VSnS3Se (P3m1), on the lattice of VPtS3Se; PBEsol+DMFT; largest persistent d-electron local moment in the paramagnet: 0.886 Bohr magnetons; largest instantaneous d-shell magnetic moment: 1.959 Bohr magnetons; mass enhancement factor: 1.815
As1 La1 Ni2 Sb1 (No. 63); PBEsol+DMFT; largest persistent d-electron local moment in the paramagnet: 0.033 Bohr magnetons; largest instantaneous d-shell magnetic moment: 0.948 Bohr magnetons; mass enhancement factor: 1.167
inverse Heusler Fe₂CoSi (No. 216), +1.5% biaxial strain in the (001) plane, other dimensions held; PBEsol+DMFT; largest persistent d-electron local moment in the paramagnet: 2.455 Bohr magnetons; largest instantaneous d-shell magnetic moment: 2.686 Bohr magnetons
Al3 Rh2 (No. 139); PBEsol+DMFT; largest persistent d-electron local moment in the paramagnet: 0.084 Bohr magnetons; largest instantaneous d-shell magnetic moment: 1.119 Bohr magnetons; mass enhancement factor: 1.089
Nb1 S1 Se3 W1 (No. 156), -1.6% biaxial strain in the (0001) plane; PBEsol+DMFT; largest persistent d-electron local moment in the paramagnet: 0.220 Bohr magnetons; largest instantaneous d-shell magnetic moment: 1.699 Bohr magnetons; mass enhancement factor: 1.129
anti-CdI2-type Ti₂O; PBEsol+DMFT; largest persistent d-electron local moment in the paramagnet: 0.063 Bohr magnetons; largest instantaneous d-shell magnetic moment: 1.575 Bohr magnetons; mass enhancement factor: 1.218
L11 PtPd (No. 166); PBEsol+DMFT; largest persistent d-electron local moment in the paramagnet: 0.099 Bohr magnetons; largest instantaneous d-shell magnetic moment: 0.746 Bohr magnetons; mass enhancement factor: 1.087
TaMoIr2 (I-4m2); PBEsol+DMFT; largest persistent d-electron local moment in the paramagnet: 0.207 Bohr magnetons; largest instantaneous d-shell magnetic moment: 1.776 Bohr magnetons; mass enhancement factor: 1.083
RuAg3 (P-6m2), on the lattice of RuRh3; PBEsol+DMFT; largest persistent d-electron local moment in the paramagnet: 0.448 Bohr magnetons; largest instantaneous d-shell magnetic moment: 1.592 Bohr magnetons; mass enhancement factor: 1.431
In1 Pd1 Pt1 Sc1 (No. 216); PBEsol+DMFT; largest persistent d-electron local moment in the paramagnet: 0.000 Bohr magnetons; largest instantaneous d-shell magnetic moment: 0.697 Bohr magnetons; mass enhancement factor: 1.006
ScCo2Si2 (I4/mmm); PBEsol+DMFT; largest persistent d-electron local moment in the paramagnet: 0.102 Bohr magnetons; largest instantaneous d-shell magnetic moment: 1.351 Bohr magnetons; mass enhancement factor: 1.200
Co2 Mn1 Sn3 (No. 65), -1% biaxial strain in the (100) plane; PBEsol+DMFT; largest persistent d-electron local moment in the paramagnet: 3.010 Bohr magnetons; largest instantaneous d-shell magnetic moment: 3.250 Bohr magnetons
VAgAl2 (P4/mmm); PBEsol+DMFT; largest persistent d-electron local moment in the paramagnet: 0.246 Bohr magnetons; largest instantaneous d-shell magnetic moment: 1.857 Bohr magnetons; mass enhancement factor: 1.246
In3 Ru2 Sc3 (No. 189); PBEsol+DMFT; largest persistent d-electron local moment in the paramagnet: 0.078 Bohr magnetons; largest instantaneous d-shell magnetic moment: 1.464 Bohr magnetons; mass enhancement factor: 1.068
Fe1 S1 (No. 129), +1% uniaxial strain along [100]; PBEsol+DMFT; largest persistent d-electron local moment in the paramagnet: 0.261 Bohr magnetons; largest instantaneous d-shell magnetic moment: 1.806 Bohr magnetons; mass enhancement factor: 1.442
Ni1 Ti1 Zr1 (No. 129), on the lattice of ZrTiPd; PBEsol+DMFT; largest persistent d-electron local moment in the paramagnet: 0.169 Bohr magnetons; largest instantaneous d-shell magnetic moment: 1.666 Bohr magnetons; mass enhancement factor: 1.237